Computed values

DFT (PBEsol) run on (101)-oriented alpha-cristobalite SiO2 with 4.9 Q3 Si-OH surface sites per nm², band of the Hf-Cl stretch of Cl bonded to Hf (one mode per cell) at the reacting site after the step B-O-H* + HfCl4 → B-O-HfCl3* + HCl (earlier: BCl3 binds at O-H and loses Cl as HCl, then H2O replaces the grafted group's Cl with OH, releasing HCl (twice)), cell covering 1.6 square nanometres (remark: not checked against measurements; the product may have lower forms; less sure, as it couples to atoms that were held) finished: infrared band strength per cell for out-of-plane polarisation = 1.6 km/mol